According to WC, ZnIn2PbCl6 (R3) has a conduction-band effective mass of 0.44 mₑ.
At the r2SCAN+D3(BJ)-ATM level, SrCaMgAs₂ (Cmc2₁, no. 36) shows a conduction-band effective mass of 0.34 mₑ.
At the r2SCAN+rVV10 level, K₂GaScO₄ (P2/m, no. 10) shows a conduction-band effective mass of 0.39 mₑ.
At the DFT (r2SCAN) level, Cd₃Sn₂ZnO₆ (C2, no. 5) shows a conduction-band effective mass of 1.09 mₑ.
At the DFT (PBEsol) level, Ca₂Ti₂SnO₈ (C2/m, no. 12) (remark: doubtful) shows a conduction-band effective mass of 2.08 mₑ.
According to r2SCAN+D3(BJ), Sr2AlBiO6 (I4/m) has a conduction-band effective mass of 0.38 mₑ.
At the revTPSS level, K₂N₃Br (P4/mbm, no. 127) shows a conduction-band effective mass of 0.73 mₑ.
At the DFT (r2SCAN) level, GaAl2B2As5 (R3m) shows a conduction-band effective mass of 0.23 mₑ.